First-principles data

1. monoclinic As₂Se₃, Re-for-As substitution, on the 4e site with 3 Se neighbours at a mean 2.43 Å: DD-RSH-CAM nearest-neighbour Re–Se distance, charge state +2 2.29 angstrom, magnitude of the Re displacement from its lattice site for defect charge +2 0.56 angstrom, nearest-neighbour Re–Se distance, charge state +1 2.38 angstrom, magnitude of the Re displacement from its lattice site for defect charge +1 0.55 angstrom, nearest-neighbour Re–Se distance, charge state 0 2.45 angstrom, magnitude of the Re displacement from its lattice site for defect charge 0 0.72 angstrom